DFT results

NiFeB₂ in Pmn2₁, #31 (+2% (001) biaxial strain) was studied in DFT (PBEsol) (remark: doubtful), where its density of states within about 0.2 eV of the Fermi energy equals 0.314 states/eV per atom and its strain energy per atom equals 9.552 meV per atom.

Within GW (G0W0@PBE), ordered Hf₀.₂₅Ti₀.₇₅O₂ in Pm, #6 is found to have a calculated E_g^dir of 5.263 eV.

Within r2SCAN meta-GGA, Ti₂LaCaO₆ in Fm3̄m, #225 (at 3 GPa) is found to have a V/N of 12 A^3/atom.

Within SevenNet-l3i5 (machine-learned potential), Mg2ScPO2 in I4/mmm is found to have a V/N of 14 A^3/atom.

Within DFT (PBEsol), Ge₂Si₉C in P3m1, #156 (+1.6% (0001) biaxial strain) is found to have a density of states within about 0.4 eV of the Fermi energy of 0.087 states/eV per atom, a strain energy per atom of 6.136 meV per atom and a ⟨σ_∥⟩ (tension positive) of 3.254 GPa.

Within DFT (PBE), TiZr₂HfSe₈ in I4̄2m, #121 is found to have a heat of formation of -1.0 eV atom⁻¹.

Al₅GaP₆ in P3m1, #156 was studied in TPSS, where its calculated band-gap energy equals 1.8 eV.

Within rigid-ion Morse (force field), Zr₂SrCaO₆ in P4/mmm, #123 (remark: without LO-TO splitting) is found to have a top zone-centre optical mode of 920 cm^-1.